Calculated properties

crystal & symmetry & theory & formation energy [eV/atom] \\
\hline
monoclinic W2MoGeSi5 & Cm & optB88-vdW & -0.11 \\